Computed values

At the HSE06 level, tetragonal Ba1 Br4 Pt1 (space group I4̄m2, tetragonal) shows a calculated direct band gap of 2.85 eV, a bandgap calculated with spin–orbit coupling (SOC) of 2.64 eV and a calculated smallest direct gap including spin–orbit coupling (SOC) of 2.71 eV.

According to r2SCAN+rVV10, monoclinic Sb3 Sr2 Zn2 (space group C2/m, monoclinic) has a calculated direct band gap of 0.14 eV and a bandgap calculated with spin–orbit coupling (SOC) of 0.05 eV.